According to PBEsol, Cs2PbCl6 (space group P-3m1) has a B0 of 11 GPa. According to PBEsol, Ag2HgSiS2Se2 (space group Fmm2) has a B0 of 61 GPa. According to PET-OMAD-S (machine-learned potential), gallium vanadate (GaVO4) (space group Cmcm) has a B0 of 99 GPa. According to MACE-MPA-0 (machine-learned potential), Cd2Sn4Se5Te (space group P3m1) has a B0 of 46 GPa. At the PBEsol level, ordered Ga0.4Al0.6As (space group Cm) shows a B0 of 72 GPa. According to PBEsol, Ca2PtAu (space group P4/mmm) has a B0 of 66 GPa. At the PET-OMat-S (machine-learned potential) level, Cd2SnSiP4 (space group I-4) shows a B0 of 63 GPa. At the PET-OMAD-S (machine-learned potential) level, B3As2Sb (space group P3m1) shows a B0 of 120 GPa. At the PET-OMat-S (machine-learned potential) level, Ti2V2CN3 (space group Cmmm) shows a B0 of 270 GPa. According to PBEsol, Li2CaI4 (space group C2/m) has a B0 of 13 GPa. At the PET-MAD-S 1.6 (machine-learned potential) level, Ba2Ca2SbTe2Cl (space group I4/mmm) shows a B0 of 30 GPa. According to PBEsol, CdPbP2 (space group I-42d) has a B0 of 57 GPa.